According to PET-OMAD-S (machine-learned potential), a Mo_Zr center in Ti₂Zr (space group P6̄m2, No. 187) (site fraction 1/12) has a substitutional energy of 0.1 eV.
According to PBE, HfTiCN (space group P4/mmm, No. 123) has an electronic DOS in a window of about ±0.2 eV centered on the Fermi energy of 0.302 states/eV per atom, a mean Fermi velocity ⟨v_F⟩ of 6.572 10⁵ m/s, a Hill shear modulus of 197.1 GPa, a VRH Young's modulus of 471.0 GPa, an elastic stiffness constant C11 of 492.9 GPa and an elastic stiffness constant C12 of 134.7 GPa.
At the PET-MAD-S 1.6 (machine-learned potential) level, a neutral Si-on-C antisite (site 1 of 2) in 4H-SiC (space group P63mc) (32-atom cell, C-rich) shows a formation enthalpy of 5.8 eV.
At the HSE06@PBE level, Mo₂PbCaO₈ (space group I4̄, No. 82) shows a calculated largest energy gap near the Fermi level of 4.159 eV and a calculated gap between the highest occupied and lowest unoccupied levels of 4.159 eV.